Computed values

According to DFT-PBEsol, Pb-doped antipolar orthorhombic Pbca Hf$_{0.5}$Zr$_{0.5}$O$_{2}$ with 3.12% Pb on the cation sites and 1.56% charge-compensating O vacancies on the O sites (relaxed lattice parameters and positions (zero stress), one Zr$_{16}$Hf$_{15}$PbO$_{63}$ SQS, no configurational averaging) (remark: not checked against measurements) has a minimum pseudocubic lattice parameter of 5.003 Å, an intermediate pseudocubic lattice parameter of 5.081 Å and a longest pseudocubic lattice parameter of 5.249 Å.
At the r2SCAN+rVV10 level, Mg-doped antipolar orthorhombic Pbca ZrO$_{2}$ with 3.12% Mg on the cation sites and 1.56% charge-compensating O vacancies on the O sites (epitaxially strained to the (001) plane of the polar phase at +3% biaxial strain, in its own lowest-energy orientation, single Zr$_{31}$MgO$_{63}$ SQS) (remark: not checked against measurements) shows a minimum pseudocubic lattice parameter of 4.911 Å, an intermediate pseudocubic lattice parameter of 5.210 Å and a longest pseudocubic lattice parameter of 5.419 Å.